Simulation summary

crystal  symmetry  system  theory  result
tetragonal EuCo4P3 (europium cobalt phosphide)  P4/mmm  -  PBEsol  magnetic moment 0.9 μB/atom
monoclinic ordered ZrIrSi0.75Ge0.25  Pm  uniaxial strain ∥ [100]: -3%  PBEsol  calculated VBM–CBM gap 0.0 eV